Simulation summary

formula & symmetry & case & theory & remark & result \\
\hline
CdInSbTe & No. 160 & Li$_\text{Cd}$ defect, at the defect's most favorable μ limit & r2SCAN+rVV10 with HSE06 band edges & - & formation energy with Fermi level at valence band top (charge 0) 0.84 eV; formation energy with Fermi level at valence band top (charge -1) 0.87 eV \\
Gd$_2$W$_4$O$_{15}$(001) & No. 2 & top layer 2 O, then 2 W & r2SCAN & - & filled surface states above valence top 0.47 eV; tensile surface stress averaged over directions 1.6 N/m \\
zinc blende BN & - & diffusion of interstitial Zn, charge state +2 & HSE06 & this method missed its lab check & migration barrier (in all three dimensions) 1.67 eV \\
barium hexafluorostannate & R3̄, rhombohedral & Al_Sn & r2SCAN with HSE06 band edges & further charges may be stable & zero phonon line (electron capture at charge 0) 4.51 eV; relaxation energy (electron capture at charge 0) 2.68 eV; mean phonon energy (electron capture at charge 0) 56 meV; lower bound on the Huang Rhys factor (electron capture at charge 0) 48.1; classical barrier to nonradiative capture (electron capture at charge 0) 0.31 eV; emission peak if radiative (electron capture at charge 0) 1.83 eV \\
BaLaAgTe$_2$S(130) & No. 63 & top layer Ag, then S, from the bulk band edges & r2SCAN+rVV10 & - & electron affinity 3.26 eV \\
orthorhombic CaZrO3 & Pnma & Zr vacancy & r2SCAN with HSE06 band edges & - & unpaired electrons (charge -4) 0.00 \\
CaMgSi & Pnma & Mg vacancy, in the growth that favours it most & r2SCAN with HSE06 band edges & - & formation energy with Fermi level in mid gap 1.34 eV \\
Pb$_2$ZrTiO$_6$ & No. 160 & Mo$_\text{Ti}$ defect & DD-RSH-CAM & - & zero phonon line (hole capture at charge +1) 2.20 eV; relaxation energy (hole capture at charge +1) 1.10 eV; mean phonon energy (hole capture at charge +1) 81 meV; classical barrier to nonradiative capture (hole capture at charge +1) 0.27 eV; emission peak if radiative (hole capture at charge +1) 1.10 eV; emission width at 300 K (hole capture at charge +1) 0.73 eV \\
Y$_4$Ag$_2$GaAl(0001) & No. 166 & top layer a half layer of Ag, then Y & r2SCAN & - & work function 2.88 eV \\
CuGaTeS & No. 9 & F$_\text{S}$ defect & HSE06 & - & transition level above valence band (+1/-1) 0.86 eV; transition level below conduction band (+1/-1) 0.76 eV \\
CrNbSe5 & P21/m & (101) surface, ending in Se over Se, Se and Se & r2SCAN+rVV10 & - & tensile surface stress averaged over directions 0.8 N/m \\
tausonite (SrTiO$_3$) & - & Ni$_\text{Sr}$ defect, at the defect's most favorable μ limit & r2SCAN with HSE06 band edges & The perfect crystal gains by a distortion that a defect or a carrier set off in another calculation, so it is probably unstable at 0 K, and these numbers are for the undistorted form & formation energy with Fermi level at valence band top (charge +2) -0.59 eV; formation energy with Fermi level at valence band top (charge +1) 0.05 eV; formation energy with Fermi level at valence band top (charge 0) 1.65 eV; formation energy with Fermi level at valence band top (charge -1) 4.49 eV; formation energy with Fermi level at valence band top (charge -2) 8.15 eV \\
Mg2B2O5 & P-1 & (10-1) surface, ending in O over Mg & r2SCAN & - & filled surface states above valence top 0.51 eV; empty surface states below conduction bottom 0.74 eV; tensile surface stress averaged over directions 0.8 N/m \\
WNi$_6$Ga(101) & No. 123 & top layer a half layer of NiGa, then 2 Ni & r2SCAN & - & surface energy 2.59 J/m2 \\
BaLa$_2$ZnS$_5$ & No. 140 & Li$_\text{Zn}$ defect & r2SCAN with HSE06 band edges & - & zero phonon line (electron capture at charge 0) 2.13 eV; relaxation energy (electron capture at charge 0) 0.63 eV; mean phonon energy (electron capture at charge 0) 24 meV; lower bound on the Huang Rhys factor (electron capture at charge 0) 26.4; classical barrier to nonradiative capture (electron capture at charge 0) 0.88 eV; emission peak if radiative (electron capture at charge 0) 1.50 eV \\
Zr$_{0.103}$Ti$_{0.897}$S$_2$ & No. 164 & randomly mixed alloy & HSE06 & - & computed band gap 0.75 eV \\
A15 Zr$_3$Au(100) & - & top layer a half layer of Zr, then Zr$_2$Au & r2SCAN & - & work function 3.58 eV \\
MgHgCd$_2$Se$_4$ & No. 121 & La$_\text{Hg}$ defect & DD-RSH-CAM & - & transition level above valence band (+1/0) 2.10 eV; transition level below conduction band (+1/0) 0.01 eV \\
MgRhTeO$_6$(10$\bar{1}$2) & No. 163 & top layer 2 O, then 2 O and RhTe & r2SCAN & - & work function 6.23 eV \\
LaRu$_2$As$_2$(101) & No. 139 & top layer As, then Ru & r2SCAN & - & outer atoms move out from slab middle (As) 0.04 Å \\
DyZn$_{12}$(101) & No. 139 & top layer a half layer of Zn, then Zn and 4 Zn & r2SCAN & - & work function 4.36 eV \\
K2NiF4-type Sr$_2$SnO$_4$ & No. 139 & V$_\text{Sr}$ defect, at the defect's most favorable μ limit & r2SCAN with HSE06 band edges & - & formation energy with Fermi level at valence band top (charge +1) 2.85 eV; formation energy with Fermi level at valence band top (charge -1) 4.52 eV; formation energy with Fermi level at valence band top (charge -2) 5.99 eV \\
2H-CuScO$_2$(10$\bar{1}$1) & No. 194 & top layer a half layer of Sc, then O, from the bulk band edges & HSE06 & - & ionization energy 3.96 eV \\
NdCoGe3 & I4mm & (001) surface, ending in 2 Ge over Co and, on the other side, ending in Ge over Nd & r2SCAN & - & mean surface energy 1.41 J/m²; mean tensile surface stress averaged over directions 1.1 N/m \\